DFT results

r2SCAN+rVV10 predicts that cubic TiSrO₃ (space group Pm3̄m, No. 221) has a theoretical smallest direct gap of 2.635 eV. Experiment gives it a smallest direct gap of 3.75 eV (cubic perovskite).

DFT-PBEsol gives Ag2Cu2Al (space group R3m) (+1.6% biaxial strain in the (0001) plane) a lattice constant a of 2.824 Å, a lattice constant c of 31.85 Å, a density of 8.374 g/cm³, a mean distance to the nearest neighbour of 2.601 Å, a shortest distance from Cu to its first shell of neighbours of 2.504 Å and a longest distance from Cu to its first shell of neighbours of 2.824 Å.

GFN1-xTB (tight binding) predicts that Ge₃Si₅ (space group Cm, No. 8) (+3% equibiaxial strain in (100)) has a volume of 24.7 Å³/atom.

DFT (LDA) predicts that a 2D sheet of Ga₂SeTe₂ (remark: doubtful) has a work function of 5.57 eV.